According to r²SCAN, monoclinic La2RuCuZn in P2_1/m has a worst-axis ρ_0λ of 41.2 ×10⁻¹⁶ Ω m².

According to r²SCAN, Rb2LaPuO6 in Fm-3m has an absolute value of the spin moment μ_S at the Pu site (SOC included) of 1.09 μ_B.

At the r2SCAN+U level, trigonal Sr3Mn2HfO9 in P-3m1 shows an effective mass of electrons in the (001) plane of 0.77 m_0 and an electron m* (∥ c) of 0.75 m_0.

At the r2SCAN+rVV10 level, triclinic (C6H4O2)(C6I2F4) in P-1 shows a number of electrons in occupied 2p states per C atom of 2.5, a DOS-weighted average of E − E_VBM over occupied C 2p states of -5.54 eV, a number of electrons in occupied 1s states per H atom of 0.7, a DOS-weighted average of E − E_VBM over occupied H 1s states of -6.20 eV, a number of electrons in occupied 2p states per O atom of 4.5 and a DOS-weighted average of E − E_VBM over occupied O 2p states of -3.88 eV.